First-principles data

## Sc4GaTeSe2 (P2/m)
r2SCAN meta-GGA results
elastic stiffness constant C46: 18.6 GPa